When interstitial Al in β-Si3N4 (space group P63/m) (with the pure elements as reservoirs) is calculated with HSE06 (remark: a lower state may be missing; not checked against measurements), the formation energy with the Fermi level at midgap is 4.28 eV, the preferred defect charge q with the electron chemical potential at mid-gap is 1 e, the energy of formation for net charge +3 with the electron chemical potential at the VBM is -1.72 eV, the energy of formation for net charge +2 with the electron chemical potential at the VBM is -0.21 eV, the energy of formation for net charge +1 with the electron chemical potential at the VBM is 1.39 eV and the energy of formation for net charge -3 with the electron chemical potential at the VBM is 18.55 eV. We ran LAK on r²SCAN geometries on an O atom (bonded to 3 In and 1 Zn; to 2 In and 1 Zn without the defect; 3.00 Å from the defect) at interstitial H (charge -1; as a hydroxyl; nearest metals In at 2.4 Å, In at 2.7 Å, In at 2.7 Å, In at 2.7 Å and In at 2.8 Å) in amorphous In-Zn-O with In:Zn = 5:1 (remark: such values missed their lab check; a learned potential made the glass; it may ionize in a larger cell; metals trap two of the electrons, and in HSE06 such forms are almost never as stable as charge +1) and found that its nuclear quadrupole coupling constant C_Q of ¹⁷O is -2.84 MHz. When the reaction Ru(CH2CHCHCH)(CO)3* → Ru(CO)3* + CH2CHCHCH* on Ru(0001) is calculated with rev-vdW-DF2 (remark: this method puts whole depositions too far uphill), the reaction energy with each species adsorbed separately is -0.12 eV. When the reaction Mo(NMe2)4 → C8H23MoN4* + H* (by C-H scission; Mo(NMe2)4 = tetrakis(dimethylamido)molybdenum) on clean W(110) surface (at a gas pressure of 10 Pa, in a 1.13 nm² simulation cell) is calculated with transition-state theory on r²SCAN+rVV10 (remark: this method missed its lab check on sticking probabilities; a lower, reacted state exists; other bonds change too; the adsorbed molecule has a nearly broken bond; with estimated vibrations), the log10 of the net rate per site in s⁻¹ at 150 °C, for this reaction in the absence of competing ones is 4.2, the log10 of the net rate per site in s⁻¹ at 250 °C, for this reaction in the absence of competing ones is 4.1, the log10 of the net rate per site in s⁻¹ at 350 °C, for this reaction in the absence of competing ones is 4.1 and the log10 of the net rate per site in s⁻¹ at 450 °C, for this reaction in the absence of competing ones is 4.1. We ran B3LYP-D4/C-PCM on the second transition state for Ta–O bond cleavage in TaO(OH)₂-OTaO(OH)₂ (Ta₂O₅ cluster model) by NH₃ in aqueous solution (3 further explicit waters, etchant at 1 mol/L, a path on which the metal first binds the new group; at this point: Ta-O breaks) and found that its distance between the central Ta and the leaving O is 3.299 Å and its imaginary frequency magnitude is 59 cm^-1. We ran optB88-vdW//rev-vdW-DF2 on HCHO* dissociation to HCO* + H* at the (111) surface of nickel (remark: the same calculation in rev-vdW-DF2 missed its lab check) and found that its barrier height from the adsorbed reactant to the transition state is 0.41 eV and its ETS − E(gas-phase reactant) is -0.61 eV. We ran r²SCAN on r²SCAN+rVV10 geometries on a C atom (bonded to 2 C and O) of intact adsorbed acetylacetone (enol) on bare (100)-oriented silicon surface with asymmetric dimers in a primitive (2×2) pattern (surface coverage 0.85 nm⁻²) (remark: at best metastable, as a reacted form is lower) and found that its net Bader charge of the carbon atom in the ground state is 0.27 e. We ran PBE0-D3(BJ)//ωB97X-D3(BJ) on the electron-induced heterolytic dissociation BCl₃(OH₂) → BCl₃⁻ + H₂O⁺ in the gas phase (remark: not checked against measurements) and found that its thermochemical threshold at 0 K is 12.04 eV.